crystal; symmetry; system; method; density of electronic states g(E) within roughly 0.4 eV on either side of the Fermi level [states/eV per atom]
silicon carbide (SiC); Pm; boron substituting for carbon (BC) (site 2 of 6), 1 in 12; GGA-PBE; 0.040